[r²SCAN shifted to the HSE06 gap] Li4GaSbO6 (space group C2): direct optical absorption onset E_onset at 1 μm⁻¹ = 5.85 eV, calculated onset–gap separation (E_onset − E_gap) = 0.24 eV, direct optical absorption onset E_onset at 10 μm⁻¹ = 6.27 eV, direct contribution to the absorption coefficient at 589 nm = 0.00 per μm, limiting efficiency of a 0.5-micrometre-thick solar cell based on the direct absorption spectrum = 0.0 %
[r²SCAN+rVV10 shifted to the HSE06 gap] SrCu2F8 (space group C2/m): direct optical absorption onset E_onset at 1 μm⁻¹ = 3.70 eV, calculated onset–gap separation (E_onset − E_gap) = 0.23 eV, direct optical absorption onset E_onset at 10 μm⁻¹ = 4.82 eV, direct contribution to the absorption coefficient at 589 nm = 0.00 per μm, limiting efficiency of a 0.5-micrometre-thick solar cell based on the direct absorption spectrum = 0.5 %
[r²SCAN shifted to the HSE06 gap] disodium sulfate-V: direct optical absorption onset E_onset at 1 μm⁻¹ = 8.43 eV, calculated onset–gap separation (E_onset − E_gap) = 1.32 eV, direct optical absorption onset E_onset at 10 μm⁻¹ = 9.20 eV, direct contribution to the absorption coefficient at 589 nm = 0.00 per μm, limiting efficiency of a 0.5-micrometre-thick solar cell based on the direct absorption spectrum = 0.0 %
[r²SCAN shifted to the HSE06 gap] BaS3O9 (space group P21): direct optical absorption onset E_onset at 1 μm⁻¹ = 4.80 eV, calculated onset–gap separation (E_onset − E_gap) = 0.03 eV, direct optical absorption onset E_onset at 10 μm⁻¹ = 4.89 eV, direct contribution to the absorption coefficient at 589 nm = 0.00 per μm, limiting efficiency of a 0.5-micrometre-thick solar cell based on the direct absorption spectrum = 0.0 %
[r²SCAN shifted to the HSE06 gap] Y6MgSi2Se14 (space group P3): direct optical absorption onset E_onset at 1 μm⁻¹ = 3.02 eV, calculated onset–gap separation (E_onset − E_gap) = 0.28 eV, direct optical absorption onset E_onset at 10 μm⁻¹ = 3.38 eV, direct contribution to the absorption coefficient at 589 nm = 0.00 per μm, limiting efficiency of a 0.5-micrometre-thick solar cell based on the direct absorption spectrum = 4.3 %
[r²SCAN+rVV10 shifted to the HSE06 gap] C7H8ClNO (space group P21/c): direct optical absorption onset E_onset at 1 μm⁻¹ = 3.52 eV, calculated onset–gap separation (E_onset − E_gap) = 0.06 eV, direct optical absorption onset E_onset at 10 μm⁻¹ = 3.70 eV, direct contribution to the absorption coefficient at 589 nm = 0.00 per μm, limiting efficiency of a 0.5-micrometre-thick solar cell based on the direct absorption spectrum = 1.2 %
[r²SCAN shifted to the HSE06 gap] Gd3IO8 (space group Cmcm): direct optical absorption onset E_onset at 1 μm⁻¹ = 4.66 eV, calculated onset–gap separation (E_onset − E_gap) = 0.57 eV, direct optical absorption onset E_onset at 10 μm⁻¹ = 5.54 eV, direct contribution to the absorption coefficient at 589 nm = 0.00 per μm, limiting efficiency of a 0.5-micrometre-thick solar cell based on the direct absorption spectrum = 0.0 %
[r²SCAN shifted to the HSE06 gap] Cs2Cr2O7 (cesium chromium oxide) (space group C2/c): direct optical absorption onset E_onset at 1 μm⁻¹ = 4.39 eV, calculated onset–gap separation (E_onset − E_gap) = 0.03 eV, direct optical absorption onset E_onset at 10 μm⁻¹ = 4.42 eV, direct contribution to the absorption coefficient at 589 nm = 0.00 per μm, limiting efficiency of a 0.5-micrometre-thick solar cell based on the direct absorption spectrum = 0.0 %
[r²SCAN+rVV10 shifted to the HSE06 gap] Cs2MgI2Br2 (space group I4/mmm): direct optical absorption onset E_onset at 1 μm⁻¹ = 4.42 eV, calculated onset–gap separation (E_onset − E_gap) = 0.45 eV, direct optical absorption onset E_onset at 10 μm⁻¹ = 5.47 eV, direct contribution to the absorption coefficient at 589 nm = 0.00 per μm, limiting efficiency of a 0.5-micrometre-thick solar cell based on the direct absorption spectrum = 0.0 %
[r²SCAN+rVV10 shifted to the HSE06 gap] C13H10ClN3OS (space group P-1): direct optical absorption onset E_onset at 1 μm⁻¹ = 3.80 eV, calculated onset–gap separation (E_onset − E_gap) = 0.08 eV, direct optical absorption onset E_onset at 10 μm⁻¹ = 4.14 eV, direct contribution to the absorption coefficient at 589 nm = 0.00 per μm, limiting efficiency of a 0.5-micrometre-thick solar cell based on the direct absorption spectrum = 0.3 %
[r²SCAN shifted to the HSE06 gap] Na2NpO2F4 (space group C2/m): direct optical absorption onset E_onset at 1 μm⁻¹ = 4.82 eV, calculated onset–gap separation (E_onset − E_gap) = 0.71 eV, direct optical absorption onset E_onset at 10 μm⁻¹ = 6.39 eV, direct contribution to the absorption coefficient at 589 nm = 0.00 per μm, limiting efficiency of a 0.5-micrometre-thick solar cell based on the direct absorption spectrum = 0.0 %
[r²SCAN+rVV10 shifted to the HSE06 gap] Ba3O2Br2 (space group C2/m): direct optical absorption onset E_onset at 1 μm⁻¹ = 4.60 eV, calculated onset–gap separation (E_onset − E_gap) = 0.82 eV, direct optical absorption onset E_onset at 10 μm⁻¹ = 5.61 eV, direct contribution to the absorption coefficient at 589 nm = 0.00 per μm, limiting efficiency of a 0.5-micrometre-thick solar cell based on the direct absorption spectrum = 0.0 %
[r²SCAN+rVV10 shifted to the HSE06 gap] C3H14N2O11S2U (space group P-1): direct optical absorption onset E_onset at 1 μm⁻¹ = 4.49 eV, calculated onset–gap separation (E_onset − E_gap) = 0.04 eV, direct optical absorption onset E_onset at 10 μm⁻¹ = 4.66 eV, direct contribution to the absorption coefficient at 589 nm = 0.00 per μm, limiting efficiency of a 0.5-micrometre-thick solar cell based on the direct absorption spectrum = 0.0 %
[r²SCAN shifted to the HSE06 gap] RaPm2PdO5 (radium promethium palladium oxide) (space group P4/mbm) (remark: 4f levels left out): direct optical absorption onset E_onset at 1 μm⁻¹ = 4.08 eV, calculated onset–gap separation (E_onset − E_gap) = 0.11 eV, direct optical absorption onset E_onset at 10 μm⁻¹ = 4.18 eV, direct contribution to the absorption coefficient at 589 nm = 0.00 per μm, limiting efficiency of a 0.5-micrometre-thick solar cell based on the direct absorption spectrum = 0.0 %
[r²SCAN shifted to the HSE06 gap] Ac2ScInO6 (actinium scandium indium oxide) (space group P21/c): direct optical absorption onset E_onset at 1 μm⁻¹ = 5.86 eV, calculated onset–gap separation (E_onset − E_gap) = 0.38 eV, direct optical absorption onset E_onset at 10 μm⁻¹ = 6.30 eV, direct contribution to the absorption coefficient at 589 nm = 0.00 per μm, limiting efficiency of a 0.5-micrometre-thick solar cell based on the direct absorption spectrum = 0.0 %
[r²SCAN+rVV10 shifted to the HSE06 gap] C15H12N2O2S (space group P21): direct optical absorption onset E_onset at 1 μm⁻¹ = 3.76 eV, calculated onset–gap separation (E_onset − E_gap) = 0.06 eV, direct optical absorption onset E_onset at 10 μm⁻¹ = 4.14 eV, direct contribution to the absorption coefficient at 589 nm = 0.00 per μm, limiting efficiency of a 0.5-micrometre-thick solar cell based on the direct absorption spectrum = 0.3 %
[r²SCAN shifted to the HSE06 gap] GeO2 (germanium(IV) oxide) (space group R32): direct optical absorption onset E_onset at 1 μm⁻¹ = 6.23 eV, calculated onset–gap separation (E_onset − E_gap) = 0.84 eV, direct optical absorption onset E_onset at 10 μm⁻¹ = 6.49 eV, direct contribution to the absorption coefficient at 589 nm = 0.00 per μm, limiting efficiency of a 0.5-micrometre-thick solar cell based on the direct absorption spectrum = 0.0 %
[r²SCAN shifted to the HSE06 gap] TlPHS3 (space group C2/m): direct optical absorption onset E_onset at 1 μm⁻¹ = 3.54 eV, calculated onset–gap separation (E_onset − E_gap) = 0.50 eV, direct optical absorption onset E_onset at 10 μm⁻¹ = 4.20 eV, direct contribution to the absorption coefficient at 589 nm = 0.00 per μm, limiting efficiency of a 0.5-micrometre-thick solar cell based on the direct absorption spectrum = 1.0 %
[r²SCAN+rVV10 shifted to the HSE06 gap] ScBr2Cl (space group C2/m): direct optical absorption onset E_onset at 1 μm⁻¹ = 4.34 eV, calculated onset–gap separation (E_onset − E_gap) = 0.21 eV, direct optical absorption onset E_onset at 10 μm⁻¹ = 4.57 eV, direct contribution to the absorption coefficient at 589 nm = 0.00 per μm, limiting efficiency of a 0.5-micrometre-thick solar cell based on the direct absorption spectrum = 0.0 %
[r²SCAN shifted to the HSE06 gap+SOC] LiTlPbCl4 (lithium thallium lead chloride) (space group P21/m): direct optical absorption onset E_onset at 1 μm⁻¹ = 3.95 eV, calculated onset–gap separation (E_onset − E_gap) = 0.04 eV, direct optical absorption onset E_onset at 10 μm⁻¹ = 4.13 eV, direct contribution to the absorption coefficient at 589 nm = 0.00 per μm, limiting efficiency of a 0.5-micrometre-thick solar cell based on the direct absorption spectrum = 0.0 %
[r²SCAN+U shifted to the HSE06 gap] Ca3Mn2O8 (calcium manganese oxide) (space group R-3m): direct optical absorption onset E_onset at 1 μm⁻¹ = 3.53 eV, calculated onset–gap separation (E_onset − E_gap) = 0.02 eV, direct optical absorption onset E_onset at 10 μm⁻¹ = 3.73 eV, direct contribution to the absorption coefficient at 589 nm = 0.00 per μm, limiting efficiency of a 0.5-micrometre-thick solar cell based on the direct absorption spectrum = 1.1 %
[r²SCAN shifted to the HSE06 gap] K3NO4 (potassium orthonitrate) (space group Pnma): direct optical absorption onset E_onset at 1 μm⁻¹ = 6.37 eV, calculated onset–gap separation (E_onset − E_gap) = 0.74 eV, direct optical absorption onset E_onset at 10 μm⁻¹ = 6.98 eV, direct contribution to the absorption coefficient at 589 nm = 0.00 per μm, limiting efficiency of a 0.5-micrometre-thick solar cell based on the direct absorption spectrum = 0.0 %
[r²SCAN+rVV10 shifted to the HSE06 gap] Rb2KInCl4 (rubidium potassium indium chloride) (space group P2/m): direct optical absorption onset E_onset at 1 μm⁻¹ = 4.31 eV, calculated onset–gap separation (E_onset − E_gap) = 0.20 eV, direct optical absorption onset E_onset at 10 μm⁻¹ = 4.70 eV, direct contribution to the absorption coefficient at 589 nm = 0.00 per μm, limiting efficiency of a 0.5-micrometre-thick solar cell based on the direct absorption spectrum = 0.0 %
[r²SCAN+rVV10 shifted to the HSE06 gap] KYGeS4 (space group P21): direct optical absorption onset E_onset at 1 μm⁻¹ = 3.67 eV, calculated onset–gap separation (E_onset − E_gap) = 0.21 eV, direct optical absorption onset E_onset at 10 μm⁻¹ = 4.22 eV, direct contribution to the absorption coefficient at 589 nm = 0.00 per μm, limiting efficiency of a 0.5-micrometre-thick solar cell based on the direct absorption spectrum = 0.7 %
[r²SCAN+U shifted to the HSE06 gap] CoGeO3 (cobalt metagermanate) (space group R-3): direct optical absorption onset E_onset at 1 μm⁻¹ = 4.25 eV, calculated onset–gap separation (E_onset − E_gap) = 0.32 eV, direct optical absorption onset E_onset at 10 μm⁻¹ = 5.02 eV, direct contribution to the absorption coefficient at 589 nm = 0.00 per μm, limiting efficiency of a 0.5-micrometre-thick solar cell based on the direct absorption spectrum = 0.0 %
[r²SCAN+rVV10 shifted to the HSE06 gap] RaGdCl5 (space group C2/c): direct optical absorption onset E_onset at 1 μm⁻¹ = 5.42 eV, calculated onset–gap separation (E_onset − E_gap) = 0.15 eV, direct optical absorption onset E_onset at 10 μm⁻¹ = 7.25 eV, direct contribution to the absorption coefficient at 589 nm = 0.00 per μm, limiting efficiency of a 0.5-micrometre-thick solar cell based on the direct absorption spectrum = 0.0 %
[r²SCAN+rVV10 shifted to the HSE06 gap] SiAsCl (space group R3m): direct optical absorption onset E_onset at 1 μm⁻¹ = 3.28 eV, calculated onset–gap separation (E_onset − E_gap) = 0.61 eV, direct optical absorption onset E_onset at 10 μm⁻¹ = 3.72 eV, direct contribution to the absorption coefficient at 589 nm = 0.00 per μm, limiting efficiency of a 0.5-micrometre-thick solar cell based on the direct absorption spectrum = 1.8 %
[r²SCAN shifted to the HSE06 gap] CsAuO2 (cesium gold oxide) (space group Cmcm): direct optical absorption onset E_onset at 1 μm⁻¹ = 4.36 eV, calculated onset–gap separation (E_onset − E_gap) = 1.04 eV, direct optical absorption onset E_onset at 10 μm⁻¹ = 4.60 eV, direct contribution to the absorption coefficient at 589 nm = 0.00 per μm, limiting efficiency of a 0.5-micrometre-thick solar cell based on the direct absorption spectrum = 0.2 %
[r²SCAN shifted to the HSE06 gap] Zn3Sn2O7 (zinc tin oxide) (space group Cmc21): direct optical absorption onset E_onset at 1 μm⁻¹ = 3.35 eV, calculated onset–gap separation (E_onset − E_gap) = 0.35 eV, direct optical absorption onset E_onset at 10 μm⁻¹ = 4.24 eV, direct contribution to the absorption coefficient at 589 nm = 0.00 per μm, limiting efficiency of a 0.5-micrometre-thick solar cell based on the direct absorption spectrum = 1.9 %
[r²SCAN+rVV10 shifted to the HSE06 gap] KAg2AsBr6 (space group R3): direct optical absorption onset E_onset at 1 μm⁻¹ = 3.16 eV, calculated onset–gap separation (E_onset − E_gap) = 0.15 eV, direct optical absorption onset E_onset at 10 μm⁻¹ = 3.52 eV, direct contribution to the absorption coefficient at 589 nm = 0.00 per μm, limiting efficiency of a 0.5-micrometre-thick solar cell based on the direct absorption spectrum = 3.0 %
[r²SCAN+U shifted to the HSE06 gap] Zn2FeTaO6 (zinc iron tantalum oxide) (space group P21/m): direct optical absorption onset E_onset at 1 μm⁻¹ = 3.88 eV, calculated onset–gap separation (E_onset − E_gap) = 0.12 eV, direct optical absorption onset E_onset at 10 μm⁻¹ = 3.99 eV, direct contribution to the absorption coefficient at 589 nm = 0.00 per μm, limiting efficiency of a 0.5-micrometre-thick solar cell based on the direct absorption spectrum = 0.2 %
[r²SCAN+U shifted to the HSE06 gap] MgCdCo2F8 (magnesium cadmium cobalt fluoride) (space group Cmmm): direct optical absorption onset E_onset at 1 μm⁻¹ = 5.84 eV, calculated onset–gap separation (E_onset − E_gap) = 1.35 eV, direct optical absorption onset E_onset at 10 μm⁻¹ = 7.03 eV, direct contribution to the absorption coefficient at 589 nm = 0.00 per μm, limiting efficiency of a 0.5-micrometre-thick solar cell based on the direct absorption spectrum = 0.0 %